First-principles data

At the r2SCAN+rVV10 level, the reaction SiH2Br2(g) → SiH2Br* + Br* (dissociative adsorption) at the two atoms of one dimer (bare Si and bare Si) on 2×1-reconstructed Si(001) with all other surface sites terminated by Cl (simulation box cross-sectional area: 2.36 nm2) (remark: so low a frequency is only rough) shows a lower bound on the transition state's imaginary frequency of 71 cm-1.
At the r2SCAN+rVV10 level, the etch step (*O)3Si(CF3) + HF(g) + H2O(g) → (*O)2SiF(CF3) + *OH + H2O(g) (HF breaking the Si-O back bond, with H2O as the proton's relay) on hydroxylated α-cristobalite SiO2(101) (4.9 OH/nm², single silanols) (simulation box with 1.63 nm² in-plane area) (remark: the saddle may be that of another motion; so low a frequency is only rough) shows a lower bound on the transition state's imaginary frequency of 45 cm-1.
According to r2SCAN+rVV10, the etch step (*Ge)2(*GeH)Si(OH) + HBr(g) → (*Ge)2(*GeH)SiBr + H2O(g) (HBr replacing OH) on OH/H-terminated Si0.5Ge0.5(100) (OH on Si and H on Ge in each dimer, alternating sides of the row) (fourfold-coordinated Si, initially 1.66 Å from O and 2.39/2.39/2.46 Å from its Ge neighbors, 1.66 Å bond dissociates, 1.22 nm² simulation cell) (remark: one random arrangement of the alloy; so low a frequency is only rough) has a lower bound on the transition state's imaginary frequency of 69 cm-1.
At the r2SCAN+rVV10 level, the reaction NH2* + Hthd → thd* + NH3 (Hthd = 2,2,6,6-tetramethyl-3,5-heptanedione (enol)) on a-Si3N4 slab terminated by NH2 (4.3 nm⁻²) and NH (4.3 nm⁻²) (2.33 nm² of surface per supercell) (remark: one patch of a glass that a learned potential made; the slab has a lower form) shows a lower bound on the transition state's imaginary frequency of 137 cm-1 and a zero-point correction to the transition-state energy (relative to the separated reactants) of 0.05 eV.